{"compound": "monoclinic NaLa2RuO6", "space_group": "C2/m, no. 12", "method": "LAK", "remark": "not the ground state; doubtful: it includes the strain energy of another functional's geometry", "formation energy per atom [eV atom⁻¹]": -2.75}
{"compound": "monoclinic CsAlTe2", "space_group": "C2/c, no. 15", "method": "DFT (LDA)", "hole effective mass (harmonic mean over directions) [mₑ]": 0.697}
{"compound": "orthorhombic AlCoCuNi", "space_group": "Pmmm, no. 47", "method": "PBEsol+DMFT", "highest long-lived on-site d-electron moment in the paramagnetic (PM) phase [Bohr magnetons]": 0.478, "largest instantaneous d-shell magnetic moment [Bohr magnetons]": 1.432, "quasiparticle mass enhancement factor m*/mb": 1.733}
{"compound": "tetragonal CaNiSi", "space_group": "P4/nmm, no. 129", "method": "PET-OMat-S (machine-learned potential)", "elastic modulus C44 [GPa]": 36.31, "Poisson's ratio from the Hill-averaged bulk and shear moduli": 0.265, "polycrystalline longitudinal sound velocity [km/s]": 5.205, "transverse acoustic velocity vT in polycrystalline form [km/s]": 2.944, "θD from elastic constants [K]": 367.0}
{"compound": "triclinic In3GaSe4I4", "space_group": "P1, no. 1", "method": "r2SCAN+D3(BJ)", "average volume per atom [Å3/atom]": 34.2}
{"compound": "K2Ag4BiAs", "space_group": "Pmm2", "method": "AM05+SOC", "density of states within about 0.2 eV of the Fermi energy [states/eV per atom]": 0.072}
{"compound": "Ba3Ga2O6", "space_group": "I4/mmm", "method": "DFT-r2SCAN", "average volume per atom [Å3/atom]": 15.4}
{"compound": "orthorhombic Na2GeBr2Cl2", "space_group": "Cmmm, no. 65", "method": "AM05", "lowest zone-centre optic mode frequency (negative when imaginary) [cm-1]": 30.47}
{"compound": "rhombohedral CdHgSTe", "space_group": "R3m, no. 160", "system": "-2.4% biaxial strain in the (10-10) plane", "method": "HISS", "average volume per atom [Å3/atom]": 29.0}
{"compound": "rhombohedral Al4BP5", "space_group": "R3m, no. 160", "method": "DFT-r2SCAN", "average electron effective mass [mₑ]": 0.21}
{"compound": "rhombohedral BeCd3S2Se2", "space_group": "R3m, no. 160", "method": "DD-r2SCANH", "calculated min. direct gap [eV]": 2.313}
{"compound": "tetragonal LaTi2PdAu", "space_group": "I4mm, no. 107", "system": "on the lattice of LaTi2PdRh", "method": "DFT-r2SCAN", "remark": "without LO-TO splitting", "highest Γ-point phonon frequency [cm-1]": 269}
{"compound": "rhombohedral Sc2Ag2C", "space_group": "R-3m, no. 166", "method": "DFT-r2SCAN", "density of states within about 0.2 eV of the Fermi energy [states/eV per atom]": 0.402, "polarization-averaged intraband plasma energy [eV]": 3.111, "in-plane Drude plasma frequency [eV]": 3.503, "ωp ∥ c [eV]": 2.120, "direction-averaged ρλ [10⁻¹⁶ Ω m²]": 21.14, "basal-plane resistivity scaling figure of merit (ρ0λ) [10⁻¹⁶ Ω m²]": 16.96}
{"compound": "NbVO5", "space_group": "Ama2", "system": "+1.2% biaxial strain in the (001) plane", "method": "DFT-r2SCAN", "maximum first-shell bond length around vanadium [Å]": 1.705, "ε⊥ (normal to the (001) plane) [%]": -2.198}
{"compound": "ilmenite-type CuVO3", "space_group": "R-3, no. 148", "method": "OFR2", "average volume per atom [Å3/atom]": 9.8}
{"compound": "orthorhombic BaPb3Te4", "space_group": "Cmmm, no. 65", "method": "DFT-r2SCAN", "unit cell dimension a [Å]": 9.452, "cell parameter along the b axis [Å]": 13.35, "c-axis length [Å]": 4.718, "calculated density [g cm⁻³]": 7.082, "⟨dNN⟩ [Å]": 3.295}
{"compound": "monoclinic MgCdHg2Te4", "space_group": "Pm, no. 6", "method": "PET-MAD-S 1.6 (machine-learned potential)", "shear modulus (VRH average) [GPa]": 12.93, "Young's modulus (Voigt–Reuss–Hill average) [GPa]": 34.90, "Poisson's ratio from the Hill-averaged bulk and shear moduli": 0.349, "polycrystalline longitudinal sound velocity [km/s]": 2.999, "transverse acoustic velocity vT in polycrystalline form [km/s]": 1.442, "θD from elastic constants [K]": 147.6}
{"compound": "Cr2Ta2C3", "space_group": "C2/m", "system": "+2% biaxial strain in the (010) plane", "method": "SevenNet-l3i5 (machine-learned potential)", "remark": "without LO-TO splitting", "highest Γ-point phonon frequency [cm-1]": 634}
{"compound": "monoclinic RbK2TlBr4", "space_group": "P2/m, no. 10", "method": "DFT-PBEsol", "calculated VBM–CBM gap [eV]": 3.62}
{"compound": "MgSiO3", "space_group": "R32", "system": "at 8 GPa", "method": "GW (G0W0@r2SCAN)", "calculated min. direct gap [eV]": 8.990, "experimental value": "MgSiO3 (enstatite, Pbca) at ambient pressure: band gap = 8.8 eV (300 K, normal-incidence specular reflectance)"}
{"compound": "orthorhombic TiSnTe4", "space_group": "P2221, no. 17", "method": "PET-MAD-S 1.6 (machine-learned potential)", "remark": "without LO-TO splitting", "highest Γ-point phonon frequency [cm-1]": 266}
{"compound": "monoclinic BaCuAuF6", "space_group": "C2, no. 5", "method": "DFT-PBEsol", "remark": "doubtful: the gap is so narrow that the bands may be inverted", "average electron effective mass [mₑ]": 0.98}
{"compound": "trigonal LuAl2Si2", "space_group": "P-3m1, no. 164", "system": "-0.8% biaxial strain in the (0001) plane", "method": "PBEsol+D3", "density of states within about 0.2 eV of the Fermi energy [states/eV per atom]": 0.296, "strain energy [meV atom⁻¹]": 1.365, "average in-plane stress (tensile positive) [GPa]": -1.325}
{"compound": "trigonal MgSb2O6", "space_group": "P-31m, no. 162", "method": "AFQMC", "E_coh per atom [eV atom⁻¹]": 4.497}